{"formula": "tantalum mononitride (TaN)", "sg": "P-6m2, hexagonal", "case": "(11-20) surface plane, 7.3 Å thick film", "xc": "DFT (LDA)", "⟨dNN⟩ [angstrom]": 2.116, "distance between the top and bottom atomic planes of the slab [angstrom]": 5.633, "separation of the closest pair of atoms [angstrom]": 2.030}
{"formula": "zinc silicon nitride (ZnSiN2)", "sg": "R-3m, rhombohedral", "case": "(11-20) surface plane, 8.5 Å thick film", "xc": "DFT-PBE", "⟨dNN⟩ [angstrom]": 1.854, "distance between the top and bottom atomic planes of the slab [angstrom]": 7.914, "separation of the closest pair of atoms [angstrom]": 1.733}
{"formula": "ZrTiSi4", "sg": "Amm2", "case": "(010) surface, 9.0 Å film", "xc": "DFT-PBEsol", "⟨dNN⟩ [angstrom]": 2.500, "distance between the top and bottom atomic planes of the slab [angstrom]": 7.585, "separation of the closest pair of atoms [angstrom]": 2.370}
{"formula": "Pd2GeSi", "sg": "Pmc21, orthorhombic", "case": "(010) surface plane, 18.5 Å thick film", "xc": "DFT-PBEsol", "⟨dNN⟩ [angstrom]": 2.442, "distance between the top and bottom atomic planes of the slab [angstrom]": 17.21, "separation of the closest pair of atoms [angstrom]": 2.360}
{"formula": "potassium chloride (KCl)", "case": "thin (001)-oriented layer, approximately 12 Å thick, with Na on the outermost K sites", "xc": "DFT-PBEsol", "⟨dNN⟩ [angstrom]": 2.883, "height difference Δz between the highest and lowest atoms [angstrom]": 9.086, "distance from a substituent to the closest unsubstituted atom of the slab [angstrom]": 2.768}
{"formula": "D023 zirconium trialuminide", "sg": "I4/mmm, tetragonal", "case": "(100) surface plane, 6.0 Å thick film", "xc": "DFT-PBEsol", "⟨dNN⟩ [angstrom]": 2.818, "distance between the top and bottom atomic planes of the slab [angstrom]": 4.168, "separation of the closest pair of atoms [angstrom]": 2.787}
{"formula": "Sr-122 (SrFe2As2)", "sg": "I4/mmm, tetragonal", "case": "(101) surface plane, 7.4 Å thick film", "xc": "DFT-PBEsol", "⟨dNN⟩ [angstrom]": 2.427, "distance between the top and bottom atomic planes of the slab [angstrom]": 5.630, "separation of the closest pair of atoms [angstrom]": 2.225}
{"formula": "Sn3GeS2Se6", "case": "two-dimensional structure", "xc": "DFT-PBEsol", "⟨dNN⟩ [angstrom]": 2.566, "height difference Δz between the highest and lowest atoms [angstrom]": 3.168, "lattice constant a [angstrom]": 7.425, "unit cell dimension b [angstrom]": 12.84, "average distance from Sn to its 6 nearest neighbors [angstrom]": 2.663, "average distance from Ge to its 6 nearest neighbors [angstrom]": 2.559}
{"formula": "Na2LaLuS4", "sg": "C2/m, monoclinic", "case": "(010) surface plane, 10.1 Å thick film", "xc": "DFT-PBE", "⟨dNN⟩ [angstrom]": 2.716, "distance between the top and bottom atomic planes of the slab [angstrom]": 8.351, "separation of the closest pair of atoms [angstrom]": 2.535}
{"formula": "ZrN", "sg": "P63/mmc", "case": "(10-10) surface, 8.2 Å film", "xc": "DFT-PBEsol", "⟨dNN⟩ [angstrom]": 2.229, "distance between the top and bottom atomic planes of the slab [angstrom]": 6.696, "separation of the closest pair of atoms [angstrom]": 2.169}
{"formula": "InAlPAs", "sg": "R3m", "case": "(11-20) surface, 8.2 Å film", "xc": "DFT-PBEsol", "⟨dNN⟩ [angstrom]": 2.427, "distance between the top and bottom atomic planes of the slab [angstrom]": 7.105, "separation of the closest pair of atoms [angstrom]": 2.331}
{"formula": "CoNiCu", "sg": "I4mm", "case": "(110) surface, 3.5 Å film", "xc": "DFT-PBE", "⟨dNN⟩ [angstrom]": 2.384, "distance between the top and bottom atomic planes of the slab [angstrom]": 1.798, "separation of the closest pair of atoms [angstrom]": 2.316}
{"formula": "C54-titanium disilicide", "case": "(001) surface plane, 4.3 Å thick film", "xc": "DFT-PBEsol", "⟨dNN⟩ [angstrom]": 2.472, "distance between the top and bottom atomic planes of the slab [angstrom]": 2.206, "separation of the closest pair of atoms [angstrom]": 2.444}
{"formula": "tantalum metal (Ta)", "case": "thin (001)-oriented layer, approximately 10 Å thick, with Fe on the outermost Ta sites", "xc": "DFT-PBE", "remark": "doubtful", "⟨dNN⟩ [angstrom]": 2.679, "height difference Δz between the highest and lowest atoms [angstrom]": 7.252, "distance from a substituent to the closest unsubstituted atom of the slab [angstrom]": 2.604}
{"formula": "Zr3Ga2", "sg": "P4/mbm, tetragonal", "case": "(100) surface plane, 7.4 Å thick film", "xc": "DFT-PBE", "⟨dNN⟩ [angstrom]": 2.749, "distance between the top and bottom atomic planes of the slab [angstrom]": 5.864, "separation of the closest pair of atoms [angstrom]": 2.649}
{"formula": "MoAl12", "sg": "Im-3, cubic", "case": "(001) surface plane, 7.6 Å thick film", "xc": "DFT-PBE", "⟨dNN⟩ [angstrom]": 2.691, "distance between the top and bottom atomic planes of the slab [angstrom]": 6.300, "separation of the closest pair of atoms [angstrom]": 2.657}
{"formula": "MgZnO2", "sg": "R-3m, rhombohedral", "case": "(11-20) surface plane, 4.5 Å thick film", "xc": "DFT-PBEsol", "⟨dNN⟩ [angstrom]": 2.011, "distance between the top and bottom atomic planes of the slab [angstrom]": 2.927, "separation of the closest pair of atoms [angstrom]": 1.996}
{"formula": "Hg2PBr", "sg": "R3m, rhombohedral", "case": "(11-20) surface plane, 8.6 Å thick film", "xc": "DFT-PBEsol", "⟨dNN⟩ [angstrom]": 2.475, "distance between the top and bottom atomic planes of the slab [angstrom]": 7.290, "separation of the closest pair of atoms [angstrom]": 2.374}
{"formula": "MgLaHg2", "sg": "Fm-3m, cubic", "case": "(110) surface plane, 7.9 Å thick film", "xc": "DFT-PBE", "⟨dNN⟩ [angstrom]": 3.153, "distance between the top and bottom atomic planes of the slab [angstrom]": 5.505, "separation of the closest pair of atoms [angstrom]": 3.088}
{"formula": "NbCoSn", "sg": "F-43m", "case": "(110) surface, 8.3 Å film", "xc": "DFT-PBEsol", "⟨dNN⟩ [angstrom]": 2.433, "distance between the top and bottom atomic planes of the slab [angstrom]": 6.694, "separation of the closest pair of atoms [angstrom]": 2.338}
{"formula": "Na4MgTe2Cl2", "sg": "I4/mmm", "case": "(100) surface, 5.9 Å film", "xc": "DFT-PBE", "⟨dNN⟩ [angstrom]": 2.770, "distance between the top and bottom atomic planes of the slab [angstrom]": 4.538, "separation of the closest pair of atoms [angstrom]": 2.685}
{"formula": "Mg4ZnS5", "sg": "C2/m, monoclinic", "case": "(100) surface plane, 15.9 Å thick film", "xc": "DFT-PBE", "⟨dNN⟩ [angstrom]": 2.460, "distance between the top and bottom atomic planes of the slab [angstrom]": 15.34, "separation of the closest pair of atoms [angstrom]": 2.268}
{"formula": "BeGeAs2", "sg": "P3m1, trigonal", "case": "(11-20) surface plane, 3.8 Å thick film", "xc": "DFT-PBEsol", "⟨dNN⟩ [angstrom]": 2.229, "distance between the top and bottom atomic planes of the slab [angstrom]": 2.360, "separation of the closest pair of atoms [angstrom]": 2.176}
{"formula": "SrCo2As2", "sg": "I4/mmm, tetragonal", "case": "(101) surface plane, 11.1 Å thick film", "xc": "DFT-PBE", "⟨dNN⟩ [angstrom]": 2.457, "distance between the top and bottom atomic planes of the slab [angstrom]": 10.12, "separation of the closest pair of atoms [angstrom]": 2.233}
{"formula": "MoVS4", "sg": "Pmma, orthorhombic", "case": "two-dimensional structure, 1 ML", "xc": "PBE+D3(BJ)", "⟨dNN⟩ [angstrom]": 2.357, "height difference Δz between the highest and lowest atoms [angstrom]": 3.070, "lattice constant a [angstrom]": 3.149, "unit cell dimension b [angstrom]": 5.469}
{"formula": "C40 vanadium disilicide", "sg": "P6222, hexagonal", "case": "(0001) surface plane, 4.2 Å thick film", "xc": "DFT-PBEsol", "⟨dNN⟩ [angstrom]": 2.428, "distance between the top and bottom atomic planes of the slab [angstrom]": 2.310, "separation of the closest pair of atoms [angstrom]": 2.428}
{"formula": "Ge3C", "sg": "P3m1, trigonal", "case": "(11-20) surface plane, 3.6 Å thick film", "xc": "DFT-PBEsol", "⟨dNN⟩ [angstrom]": 2.018, "distance between the top and bottom atomic planes of the slab [angstrom]": 3.199, "separation of the closest pair of atoms [angstrom]": 1.869}
{"formula": "hexagonal PtPb", "case": "(11-20) surface plane, 4.3 Å thick film", "xc": "DFT-PBEsol", "⟨dNN⟩ [angstrom]": 2.754, "distance between the top and bottom atomic planes of the slab [angstrom]": 3.070, "separation of the closest pair of atoms [angstrom]": 2.736}
{"formula": "gallium(III) arsenide (GaAs)", "case": "(110) surface plane, 10.2 Å thick film", "xc": "DFT-r2SCAN", "⟨dNN⟩ [angstrom]": 2.438, "distance between the top and bottom atomic planes of the slab [angstrom]": 8.474, "separation of the closest pair of atoms [angstrom]": 2.419}
{"formula": "CuSnO2", "case": "sheet", "xc": "DFT-PBEsol", "⟨dNN⟩ [angstrom]": 2.010, "height difference Δz between the highest and lowest atoms [angstrom]": 2.419, "lattice constant a [angstrom]": 5.327, "unit cell dimension b [angstrom]": 5.399, "average distance from Sn to its 4 nearest neighbors [angstrom]": 2.232, "average distance from Cu to its 4 nearest neighbors [angstrom]": 1.936}
{"formula": "ZrSSe", "sg": "P3m1, trigonal", "case": "two-dimensional structure, layer count 4", "xc": "PBE+D3(BJ)", "⟨dNN⟩ [angstrom]": 2.596, "height difference Δz between the highest and lowest atoms [angstrom]": 20.74, "average interlayer spacing [angstrom]": 5.894}
{"formula": "CoPtSi2", "sg": "Pmc21, orthorhombic", "case": "(010) surface plane, 17.7 Å thick film", "xc": "DFT-r2SCAN", "⟨dNN⟩ [angstrom]": 2.280, "distance between the top and bottom atomic planes of the slab [angstrom]": 16.45, "separation of the closest pair of atoms [angstrom]": 2.246}